{"compound": "BiSb3Se3STe2", "system": "two-dimensional crystal", "method": "DFT (PBE)", "remark": "doubtful", "electron affinity [eV]": 4.90}
{"compound": "diamond cubic Si", "space_group": "#227", "system": "Al substitutional, doped with 3.12% aluminum", "method": "DFT (PBEsol)", "a-axis lattice constant [angstrom]": 5.454, "average distance from the dopant site to its 4 nearest neighbors [angstrom]": 2.427, "relative change in volume per atom [%]": 0.769}
{"compound": "orthorhombic Ti2N2ClBr", "space_group": "#25", "system": "two-dimensional crystal, 1-layer", "method": "DFT-LDA", "m_h* (harmonic average over directions) [m_0]": 0.169}
{"compound": "rhombohedral indium aluminum oxide (InAl3O6)", "space_group": "#146", "system": "Cd substituting for In, 1 of 4 replaced", "method": "DFT-LDA", "calculated largest gap near E_F [eV]": 3.554, "calculated HOMO-LUMO gap [eV]": 0.000}
{"compound": "GaAl2InO6", "space_group": "R3", "method": "DFT (PBEsol)", "m_e* [m_0]": 0.29}
{"compound": "brucite-type H2MnO2", "system": "two-dimensional crystal, 3 monolayers", "method": "LDA+U", "remark": "not the ground state", "electron affinity [eV]": 1.19}
{"compound": "Hf2ZrS3Se3", "system": "two-dimensional crystal", "method": "DFT (PBE)", "a-axis lattice constant [angstrom]": 3.721, "b-axis length [angstrom]": 19.31, "geometric thickness (center to center of the outermost atoms) [angstrom]": 3.259}
{"compound": "orthorhombic GeSi3O8", "space_group": "#65", "system": "neutral vacant Si site (site 1 of 2), cell size N_atoms = 24", "method": "DFT (PBEsol)", "remark": "doubtful: the moment doesn't fit the electron count, so bands are partly filled on this k-mesh", "calculated largest gap near E_F [eV]": 3.559, "calculated HOMO-LUMO gap [eV]": 0.000}
{"compound": "tetragonal thorium gallium silicide (ThGaSi)", "space_group": "#119", "method": "DFT (r2SCAN)", "volume per atom [Å^3/atom]": 21.4}
{"compound": "ScTaAl2", "space_group": "Pmn21", "system": "(100) surface, 7.6 Å film", "method": "BLYP", "calculated band-gap energy [eV]": 0.00}
{"compound": "trigonal hafnium niobium chromium nitride (HfNbCrN3)", "space_group": "#156", "system": "(11-20) surface plane, 7.9 Å thin film", "method": "MACE-MPA-0 (machine-learned potential)", "E_surf [J m⁻²]": 2.03}
{"compound": "IrO2", "space_group": "P42/mnm", "system": "(001) surface, 7.9 Å film", "method": "DFT (PBEsol)", "avg. NN distance r_NN [angstrom]": 1.924, "vertical distance between the film's topmost and bottommost nuclei [angstrom]": 6.343, "shortest interatomic distance [angstrom]": 1.891}
{"compound": "trigonal H2Cd2O2BrCl", "space_group": "#156", "system": "(11-20) surface plane, 9.2 Å thin film", "method": "DFT (PBEsol)", "calculated direct band gap [eV]": 2.636}
{"compound": "alpha-quartz GeO2", "space_group": "#154", "system": "(10-11) surface plane, 10.5 Å thin film", "method": "WC", "electron affinity [eV]": 6.53}
{"compound": "BaSrTiZrO6", "space_group": "Pmmm", "method": "DFT (PBE)", "m_h* (harmonic average over directions) [m_0]": 1.276}
{"compound": "monoclinic lithium aluminum gallium oxide (Li3Al2GaO6)", "space_group": "#12", "method": "DFT (PBEsol)", "calculated band-gap energy [eV]": 5.18}
{"compound": "rhombohedral tantalum tungsten oxide (Ta2W2O11)", "space_group": "#166", "method": "PBE+D3(BJ)", "elastic stiffness constant C44 [GPa]": 17.43, "highest Gamma-point phonon wavenumber of the calculated cell [1/cm]": 1043, "Poisson's ratio (Hill)": 0.287}
{"compound": "hafnium sulfide (HfS2)", "system": "two-dimensional crystal", "method": "DFT (PBEsol)", "ionization potential [eV]": 6.31}
{"compound": "trigonal SbPbAsO6", "space_group": "#149", "system": "(11-20) surface plane, 7.8 Å thin film", "method": "HSE06@PBE", "electron affinity [eV]": 4.15}
{"compound": "hexagonal HCdOCl", "space_group": "#186", "system": "N substituting for O, 1 of 8 replaced", "method": "DFT (r2SCAN)", "a-axis lattice constant [angstrom]": 3.677, "c [angstrom]": 10.37, "mean dopant–nearest-neighbour distance [angstrom]": 1.023, "relative change in volume per atom [%]": 0.462}
{"compound": "orthorhombic Hf2Zr2TaNbN6", "space_group": "#38", "method": "r2SCAN+SOC", "N(E) within ~0.4 eV of E_F [states/eV per atom]": 0.318}
{"compound": "trigonal indium aluminum phosphide (InAl5P6)", "space_group": "#156", "system": "neutral vacant Al site (site 1 of 5), cell size N_atoms = 48", "method": "PBE+D3(BJ)", "remark": "doubtful: the moment doesn't fit the electron count, so bands are partly filled on this k-mesh", "calculated largest gap near E_F [eV]": 0.849, "calculated HOMO-LUMO gap [eV]": 0.000}
{"compound": "monoclinic WMoS2Se2", "space_group": "#8", "system": "neutral W antisite on the Mo site (next to 5 S and 1 Se), 24-atom supercell, referenced to the pure elements", "method": "DFT-LDA", "remark": "doubtful: it includes the strain energy of another functional's geometry", "defect formation enthalpy ΔH_f [eV]": 0.20}
{"compound": "cubic cobalt nickel silicide (Co3NiSi8)", "space_group": "#221", "system": "neutral vacant Si site, 24-atom supercell, referenced to the pure elements", "method": "MACE-MPA-0 (machine-learned potential)", "defect formation enthalpy ΔH_f [eV]": 1.94}